Computed values

| Crystal | Space group | System | Theory | Remark | Result | experimental value |
|---|---|---|---|---|---|---|
| ordered Sc0.125In0.125Al0.75N | C2/m | P_N (site 3 of 4), 6.25% P substitution | r2SCAN | - | calculated largest gap near EF 1.304 eV; calculated energy separation between the highest filled and lowest empty states 1.304 eV | - |
| ordered MoS0.75Se0.75Te0.5 | Cm | - | HSE06+D3(BJ) | - | calculated largest gap near EF 0.834 eV; calculated energy separation between the highest filled and lowest empty states 0.834 eV | - |
| MgZn2Te3 | Cc | - | PBE0 | - | calculated largest gap near EF 3.116 eV; calculated energy separation between the highest filled and lowest empty states 3.116 eV | - |
| stannite Cu2HgSnSe4 | I-42m | Ag_Cu, substituted fraction x = 1/8 | HSE06 | - | calculated largest gap near EF 0.279 eV; calculated energy separation between the highest filled and lowest empty states 0.279 eV | undoped Cu2HgSnSe4 (stannite, I-42m): band gap 0.17 eV (300 K, direct) |
| MnPdO4 | P21/c | neutral Pd vacancy, 36-atom cell | HSE06 | doubtful: a hybrid seldom loses a moment, so this one has probably kept a false state from its start | calculated largest gap near EF 1.061 eV; calculated energy separation between the highest filled and lowest empty states 1.061 eV; net μ_spin per cell 0.000 Bohr magnetons; largest on-site spin moment 2.868 Bohr magnetons | - |
| CuGa3As2Se2 | P-4m2 | Cd substituting for Cu, 1 in 4 | HSE06 | - | calculated largest gap near EF 0.876 eV; calculated energy separation between the highest filled and lowest empty states 0.000 eV | - |
| ScIn2GaN4 | R3m | P substituting for N (next to 3 Ga and 3 In), 6.25% P | revPBE0 | - | calculated largest gap near EF 2.040 eV; calculated energy separation between the highest filled and lowest empty states 2.040 eV | - |
| In6NP4As | R3 | - | HSE06 | - | calculated largest gap near EF 0.472 eV; calculated energy separation between the highest filled and lowest empty states 0.472 eV | - |
| YSeF | P4/nmm | - | LDA | - | calculated largest gap near EF 0.933 eV; calculated energy separation between the highest filled and lowest empty states 0.933 eV | - |
| LaScFe2O6 | R3 | - | HSE06 | - | calculated largest gap near EF 2.657 eV; calculated energy separation between the highest filled and lowest empty states 2.657 eV; largest on-site spin moment 4.141 Bohr magnetons | - |
| Cs2NaAsBr6 | Fm-3m | - | HSE06 | - | calculated largest gap near EF 3.206 eV; calculated energy separation between the highest filled and lowest empty states 3.206 eV | - |
| CZTSe | I-42m | Ru_Cu, substituted fraction x = 1/8 | HSE06 | - | calculated largest gap near EF 0.211 eV; calculated energy separation between the highest filled and lowest empty states 0.211 eV; net μ_spin per cell 3 Bohr magnetons; largest on-site spin moment 2.033 Bohr magnetons | undoped Cu2ZnSnSe4 (kesterite): band gap 1.0 eV (direct) |
| ZnN2O6 | Pa-3 | neutral V_Zn, 36 atoms per supercell | LDA | - | calculated largest gap near EF 3.164 eV; calculated energy separation between the highest filled and lowest empty states 0.000 eV | - |
| nickel perrhenate | P-3m1 | neutral Ni_Re, 33 atoms per supercell | HSE06 | doubtful | calculated largest gap near EF 1.780 eV; calculated energy separation between the highest filled and lowest empty states 1.780 eV; net μ_spin per cell 7 Bohr magnetons; largest on-site spin moment 1.780 Bohr magnetons | - |
| Sn3Ge5Se5Te3 | Pm | neutral Ge vacancy (site 1 of 5), 32-atom cell | HSE06 | doubtful: the cells may differ in a second way, such as a distortion that only some of them made, so their differences needn't come from the stated change | calculated largest gap near EF 0.295 eV | - |
| BiSO | I4/mmm | neutral V_Bi, 30 atoms per supercell | HSE06 | doubtful | calculated largest gap near EF 0.806 eV; net μ_spin per cell 3 Bohr magnetons; largest on-site spin moment 0.220 Bohr magnetons | - |